Calculated properties

compound; space group; method; result
PtNiSi; I-4m2; MACE-MPA-0 (machine-learned potential); "shear modulus (Hill average) 50.81 GPa; Young's modulus (Hill average) 138.9 GPa; elastic constant C11 238.5 GPa; elastic constant C12 140.8 GPa; elastic constant C44 52.19 GPa; Poisson's ratio (Hill average) 0.366"
SnSi5C6; P3m1, No. 156; PET-OMat-S (machine-learned potential); "shear modulus (Hill average) 155.2 GPa; Young's modulus (Hill average) 363.0 GPa; elastic constant C11 396.4 GPa; elastic constant C12 86.10 GPa; elastic constant C13 51.27 GPa; elastic constant C33 479.1 GPa"
Nb2Ni3Ag; R-3m, No. 166; PET-OMat-S (machine-learned potential); "shear modulus (Hill average) 68.17 GPa; Young's modulus (Hill average) 181.4 GPa; elastic constant C11 279.9 GPa; elastic constant C12 130.8 GPa; elastic constant C13 129.2 GPa; elastic constant C33 266.2 GPa"
PdCo3; Cmmm, No. 65; MACE-MPA-0 (machine-learned potential); "shear modulus (Hill average) 101.2 GPa; Young's modulus (Hill average) 256.6 GPa; Poisson's ratio (Hill average) 0.268; longitudinal speed of sound in a polycrystal 5.763 km/s; transverse speed of sound in a polycrystal 3.243 km/s; elastic Debye temperature 466.4 K"
YSc2F9; Cmmm, No. 65; PBEsol; "shear modulus (Hill average) 36.83 GPa; Young's modulus (Hill average) 97.04 GPa; Poisson's ratio (Hill average) 0.318; longitudinal speed of sound in a polycrystal 7.079 km/s; transverse speed of sound in a polycrystal 3.661 km/s"
Nb2HfSi6; C222, No. 21; PET-OMat-S (machine-learned potential); "shear modulus (Hill average) 115.7 GPa; Young's modulus (Hill average) 279.9 GPa"
In5AlP6; Pm, No. 6; PET-MAD-S 1.6+D3(BJ) (machine-learned potential); "shear modulus (Hill average) 32.27 GPa; Young's modulus (Hill average) 83.74 GPa"
V6AlSiC4; P-6m2; PET-OMat-S (machine-learned potential); "shear modulus (Hill average) 141.9 GPa; Young's modulus (Hill average) 343.8 GPa; elastic constant C11 361.9 GPa; elastic constant C12 81.76 GPa; elastic constant C13 134.3 GPa; elastic constant C33 370.4 GPa"